DFT results

LuCuO2 in R-3m by TASK => calculated excess of the least direct gap over the band gap in TASK 0.28 eV